DFT results

[B3LYP-D4/C-PCM] TS4 for the aqueous cleavage of the Si-O bond in the Si(OH)₂F-OSi(OH)₃ cluster model of SiO₂ by HF, 1 further explicit water, etchant at 1 mol/L, associative path; at this point: Si-O breaks: length of the Si–O bond to the leaving group = 2.222 Å, magnitude of the imaginary frequency ν‡ = 136 1/cm
[B3LYP-D4/C-PCM] TS1 for Si–O cleavage by H₃PO₄ in the SiO₂ cluster model Si(OSiH₃)(OH)₂-OSiH₃ in aqueous solution, 4 further explicit waters, etchant at 1 mol/L, associative path; at this point: Si-O forms: length of the Si–O bond to the leaving group = 1.653 Å, magnitude of the imaginary frequency ν‡ = 101 1/cm, d(Si–O) of the forming bond = 2.173 Å, ∠(incoming group···central atom–leaving group) = 85 °
[B3LYP-D4/C-PCM] second transition state in the aqueous cleavage of the Si-O bond of SiF-O at a corner of the prism Si6O9, on the edge between its two triangles, whose other corners bear H (a cluster model of SiO2) by water, 3 further explicit waters, in pure water, associative path; at this point: H transfer: length of the Si–O bond to the leaving group = 1.655 Å, magnitude of the imaginary frequency ν‡ = 74 1/cm
[B3LYP-D4/C-PCM] initial intermediate of water attack, assisted by NH₃, on the Si-O bond in Si(OSiH₃)₃-OH, a cluster model for SiO₂, in aqueous solution, 3 further explicit waters, etchant at 1 mol/L, associative path; at this point: adduct: length of the Si–O bond to the leaving group = 1.682 Å
[B3LYP-D4/C-PCM] intermediate in the aqueous cleavage of the Si-O bond of Si(CH3)(OH)2-OSiH3 (a cluster model of a low-k organosilicate) by HF, 1 further explicit water, etchant at 1 mol/L, associative path; at this point: adduct: length of the Si–O bond to the leaving group = 1.724 Å, d(Si–F) of the new bond = 1.746 Å, bond angle between the newly attached and departing groups = 166 °
[B3LYP-D4/C-PCM] the third transition state in the aqueous cleavage of the Si-O bond of Si(OH)F2-OH by HF2⁻ with NH4⁺, 3 further explicit waters, etchant at 1 mol/L, its parts already together, associative path; at this point: Si-O breaks: length of the Si–O bond to the leaving group = 2.772 Å, magnitude of the imaginary frequency ν‡ = 58 1/cm
[B3LYP-D4/C-PCM] the third intermediate in the aqueous cleavage of the Si-O bond of SiF3-OHf(OH)3 (a cluster model of a silicate of Hf) by water, 3 further explicit waters, in pure water, associative path; at this point: adduct: length of the Si–O bond to the leaving group = 1.810 Å
[B3LYP-D4/C-PCM] Int-1 on the aqueous F⁻ pathway breaking the Si-O bond of the cluster SiF₃-OSi(OH)₃ (model of SiO₂), 1 further explicit water, etchant at 1 mol/L, associative path; at this point: adduct: length of the Si–O bond to the leaving group = 1.645 Å